Simulation summary

Within MS2, LaSc3N4 (P-6m2) (on the lattice of YSc3N4) is found to have a calculated band gap of 0.00 eV.
Within vdW-DF-cx, monoclinic HfZrPtS6 (Cm) (remark: doubtful: it includes the strain energy of another functional's geometry) is found to have a formation energy of -1.25 eV/atom.